Compound  Case  Theory  Remark  Result
gas-phase reaction MoOF3 → MoF3 + O  -  PBE0-D3(BJ)  not checked against measurements  reaction enthalpy at 298 K 563.7 kJ/mol; reaction entropy at 298 K and 1 bar 124 J/(mol K)
the gas-phase reaction Bi(NHMe)3 → BiH(NHMe)2 + HN=CH2  -  ωB97M-V//PBE0-D3(BJ)  not checked against measurements  reaction enthalpy at 298 K 103.1 kJ/mol; Gibbs energy of reaction at 298 K and 1 bar 55 kJ/mol; Gibbs energy of reaction at 500 K and 1 bar 20 kJ/mol; Gibbs energy of reaction at 700 K and 1 bar -13 kJ/mol
gas-phase reaction Bi(OtBu)3 + H2O → Bi(OH)(OtBu)2 + tBuOH  -  ωB97M(2)//PBE0-D3(BJ)  not checked against measurements  reaction enthalpy at 298 K 4.4 kJ/mol
gas-phase reaction AlH2I → AlH2 + I  -  optB88-vdW//PBE0-D3(BJ)  not checked against measurements  reaction enthalpy at 298 K 333.7 kJ/mol
gas-phase reaction BaEt2 → BaHEt + C2H4  -  r²SCAN-D4//PBE0-D3(BJ)  not checked against measurements  reaction enthalpy at 298 K 107.1 kJ/mol
gas-phase reaction Zn(C2H5)(dmap) → Zn(C2H5) + dmap  dmap: 1-dimethylamino-2-propoxide  PBE0-D3(BJ)  not checked against measurements  reaction enthalpy at 298 K 378.2 kJ/mol; reaction entropy at 298 K and 1 bar 203 J/(mol K)
gas-phase silylation reaction MoF5 + Si2H6 → Mo(SiH3)F4 + SiH3F  -  ωB97M-V//ωB97X-D3(BJ)  not checked against measurements  reaction enthalpy at 298 K -67.3 kJ/mol; Gibbs energy of reaction at 100 °C and 1 bar -70.7 kJ/mol; Gibbs energy of reaction at 200 °C and 1 bar -71.4 kJ/mol; Gibbs energy of reaction at 300 °C and 1 bar -71.9 kJ/mol; Gibbs energy of reaction at 400 °C and 1 bar -72.4 kJ/mol
gas-phase ligand exchange between MoOF4 and AlH(CH3)2 to form MoH(O)F3 and Al(CH3)2F  -  PBE0-D3(BJ)//ωB97X-D3(BJ)  not checked against measurements  reaction enthalpy at 298 K -80.9 kJ/mol
the gas-phase oxidative addition IrH(CO)3 + H2O → IrH2(OH)(CO)3  -  ωB97M-V//ωB97X-D3(BJ)  this method missed its lab check on transition metals' reaction enthalpies  reaction enthalpy at 298 K 5.9 kJ/mol; Gibbs energy of reaction at 100 °C and 1 bar 62.5 kJ/mol; Gibbs energy of reaction at 200 °C and 1 bar 77.7 kJ/mol; Gibbs energy of reaction at 300 °C and 1 bar 92.8 kJ/mol; Gibbs energy of reaction at 400 °C and 1 bar 107.7 kJ/mol
gas-phase reaction Al(CH3CH(CH2)CH3)2Cl → Al(CH3CH(CH2)CH3)2 + Cl  -  ωB97M-V//PBE0-D3(BJ) in PySCF  not checked against measurements  reaction enthalpy at 298 K 525.5 kJ/mol
gas-phase reaction Si(NMe2)3(StBu) → Si(NMe2)3(SH) + Me2C=CH2  -  r²SCAN-D4//PBE0-D3(BJ)  not checked against measurements  reaction enthalpy at 298 K 65.2 kJ/mol
the gas-phase reaction HfF4 → HfF3 + F  -  rev-vdW-DF2//PBE0-D3(BJ)  not checked against measurements  reaction enthalpy at 298 K 676.9 kJ/mol
reaction of Ga(C2H5)3 with N2H4 to form Ga(NH2NH)(C2H5)2 and C2H6 in the gas phase  -  PBE0-D3(BJ)//ωB97X-D3(BJ)  -  reaction enthalpy at 298 K -67.6 kJ/mol
gas-phase reaction CH3C(CH2)NCH2 → CH2CNCH2 + CH3  -  r²SCAN+rVV10//PBE0-D3(BJ)  not checked against measurements  reaction enthalpy at 298 K 317.6 kJ/mol
vapor-phase oxidative addition (OA) step Ir(CH2CHCH2)(CO)2 + HCl → IrH(CH2CHCH2)Cl(CO)2  -  r²SCAN-D4//ωB97X-D3(BJ)  the same calculation in ωB97M-V missed its lab check on transition metals' reaction enthalpies; the path may end in a higher isomer of the product  reaction enthalpy at 298 K -76.2 kJ/mol
the gas-phase reaction SiH3(OMe) → SiH2 + MeOH  -  CCSD(T)//PBE0-D3(BJ)  not checked against measurements  reaction enthalpy at 298 K 312.2 kJ/mol
vapor-phase oxidative addition (OA) step MoBr4 + NH3 → MoH(NH2)Br4  -  PW6B95-D3(BJ)//ωB97X-D3(BJ)  the same calculation in ωB97M-V missed its lab check on transition metals' reaction enthalpies  reaction enthalpy at 298 K 101.3 kJ/mol
gas-phase reaction Al(CH3CH(CH2)CH3)2(hfac) → Al(CH3CH(CH2)CH3)2 + hfac  hfac: hexafluoroacetylacetonate  ωB97M(2)//PBE0-D3(BJ)  not checked against measurements  reaction enthalpy at 298 K 587.1 kJ/mol
gas-phase reaction YF3 + H2O → YF2(OH) + HF  -  ωB97M-V//PBE0-D3(BJ)  not checked against measurements  reaction enthalpy at 298 K 53.6 kJ/mol; Gibbs energy of reaction at 298 K and 1 bar 52 kJ/mol; Gibbs energy of reaction at 500 K and 1 bar 51 kJ/mol; Gibbs energy of reaction at 700 K and 1 bar 49 kJ/mol
gas-phase reaction Al(CH3CH(CH2)CH3)2(iPr-amd) → Al(CH3CH(CH2)CH3)(iPr-amd)(CH3) + CH3CHCH2  iPr-amd: N,N'-diisopropylacetamidinate  ωB97M(2)//PBE0-D3(BJ)  not checked against measurements  reaction enthalpy at 298 K 82.7 kJ/mol
gas-phase reaction SiH3Me + H2O → SiH2Me(OH) + H2  -  r²SCAN-D4//PBE0-D3(BJ)  -  reaction enthalpy at 298 K -83.6 kJ/mol
gas-phase reaction Al(CH2CHCH2)(C2H5)2 → Al(CH2CHCH2) + CH3CH2CH2CH3  -  PBE0-D3(BJ)  not checked against measurements  reaction enthalpy at 298 K 101.1 kJ/mol; reaction entropy at 298 K and 1 bar 146 J/(mol K)
gas-phase reaction Ga(iPr)3 → GaH(iPr)2 + propene  -  ωB97M(2)//PBE0-D3(BJ)  not checked against measurements  reaction enthalpy at 298 K 96.0 kJ/mol
gas-phase silylation Nb((CH3)3CN)(N(CH3)2)3 + Si2H6 → Nb((CH3)3CN)(N(CH3)2)2(SiH3) + SiH3N(CH3)2  -  ωB97M-V//ωB97X-D3(BJ)  not checked against measurements  reaction enthalpy at 298 K 18.4 kJ/mol; Gibbs energy of reaction at 100 °C and 1 bar 1.4 kJ/mol; Gibbs energy of reaction at 200 °C and 1 bar -2.9 kJ/mol; Gibbs energy of reaction at 300 °C and 1 bar -7.0 kJ/mol; Gibbs energy of reaction at 400 °C and 1 bar -11.1 kJ/mol